Simulation summary

LDA gives tantalum trisulfide (space group P21/m, No. 11) a mean density of states in a window of roughly ±0.4 eV centred on E_F of 0.170 states/eV per atom. v2-sregTM gives the neutral Zr vacancy (Vac_Zr) in Zr2V3Ir (space group P63/mmc, No. 194) (36-atom cell) a mean density of states in a window of roughly ±0.4 eV centred on E_F of 1.165 states/eV per atom. r²SCAN+SOC gives Au replacing Ru (AuRu) in TiRuAl5 (space group P4/mmm, No. 123) (1 in 4) a mean density of states in a window of roughly ±0.4 eV centred on E_F of 0.396 states/eV per atom. PBEsol gives Mn replacing Ni (MnNi) in SrNi2Zn3 (space group P6/mmm, No. 191) (1 in 12) a mean density of states in a window of roughly ±0.4 eV centred on E_F of 0.528 states/eV per atom, a spin polarization P close to the Fermi level of -6.66 %, a M_tot per cell of 2.725 μ_B and a largest atomic spin magnetic moment of 3.170 μ_B. r²SCAN gives a neutral C interstitial defect (C_i) in Pd4Bi3 (space group I4/mmm, No. 139) (35-atom cell) a mean density of states in a window of roughly ±0.4 eV centred on E_F of 0.389 states/eV per atom. PBEsol gives a neutral Ir-on-Rh antisite (IrRh) in Y2IrRh (space group P4/mmm, No. 123) (32-atom cell) a mean density of states in a window of roughly ±0.4 eV centred on E_F of 0.422 states/eV per atom. v2-sregTM predicts that Sn replacing Te (SnTe) (site 1 of 3) in monoclinic tantalum ditelluride (space group C2/m, No. 12) (5.56% Sn) has a mean density of states in a window of roughly ±0.4 eV centred on E_F of 0.468 states/eV per atom. PBEsol gives Ga substituting for Ge in Mo2GeSi3 (space group P4mm) (1 in 4) a mean density of states in a window of roughly ±0.4 eV centred on E_F of 0.222 states/eV per atom. WC gives Si replacing Ga (SiGa) in AuZn4Ga (space group P4/mmm, No. 123) (1 in 4) a mean density of states in a window of roughly ±0.4 eV centred on E_F of 0.219 states/eV per atom. r²SCAN+SOC gives Te substituting for Sb (site 2 of 2) in La4Sb3Bi (space group I4/mmm) (1 in 12) a mean density of states in a window of roughly ±0.4 eV centred on E_F of 0.184 states/eV per atom. HSE06 predicts that a neutral Cu-on-Si antisite (CuSi) in LaCu2GeSi (space group I4mm, No. 107) (25-atom cell) has a mean density of states in a window of roughly ±0.4 eV centred on E_F of 0.278 states/eV per atom. HSE06 predicts that Ag replacing Pt (AgPt) (site 1 of 3) in Na3Pt10Si5 (space group R32, No. 155) (1 in 20) has a mean density of states in a window of roughly ±0.4 eV centred on E_F of 0.228 states/eV per atom. HSE06 gives the neutral Y vacancy (VY) (next to 3 As, 1 P and 2 Se) in Y8As4PSe3 (space group R-3m, No. 166) (32-atom cell) a mean density of states in a window of roughly ±0.4 eV centred on E_F of 0.167 states/eV per atom. PBEsol gives YScAsSe (space group R3m) a mean density of states in a window of roughly ±0.4 eV centred on E_F of 0.458 states/eV per atom. r²SCAN predicts that the neutral Rh vacancy (VRh) (site 2 of 3) in Mo3Rh5 (space group Amm2, No. 38) (32-atom cell) has a mean density of states in a window of roughly ±0.4 eV centred on E_F of 0.799 states/eV per atom. PBEsol gives BaAl2Ge2 (space group Fmmm) a mean density of states in a window of roughly ±0.4 eV centred on E_F of 0.243 states/eV per atom, a Hill shear modulus of 27.45 GPa, an isotropic Young's modulus in the Voigt–Reuss–Hill (VRH) scheme of 69.60 GPa, a polycrystalline Poisson's ratio ν (Hill average) of 0.268, a longitudinal acoustic velocity (polycrystalline average) of 4.188 km/s and an aggregate shear-wave velocity V_S of 2.359 km/s.